DFT results

half-Heusler LiInGe by r²SCAN+rVV10 => formation energy -0.3 eV/atom
V2Sb in Pmmn by r2SCAN => formation energy -0.2 eV/atom
Sr2V5O9 in P4/mmm by PBEsol => formation energy -2.6 eV/atom
iridarsenite (iridium diarsenide) by r2SCAN => formation energy -0.6 eV/atom
Pt15Sc16SbO56 in R-3m by r2SCAN => formation energy -2.2 eV/atom
VSb3C8N8H20F24 in P1 by r²SCAN+rVV10 => formation energy -1.3 eV/atom
Cd7ZnSn8As12P4 in P1, without spin polarization by r²SCAN+rVV10 => formation energy -0.2 eV/atom
Mn2Ge in P6_3/mmc by r2SCAN => formation energy -0.1 eV/atom